Calculated properties

Within PBEsol, the (11-20) surface of wurtzite GaAs [P63mc] (4.0 Å film) is found to have a CBM depth below vacuum of 3.78 eV. Experimentally, GaAs (F-43m) has an electron affinity of 4.07 eV (300 K).
Within PBE+D3(BJ), a sheet of TiSn2Se6 [C2/m] (2 layers) is found to have an electronic DOS in a window of about ±0.2 eV centered on the Fermi energy of 0.253 states/eV per atom.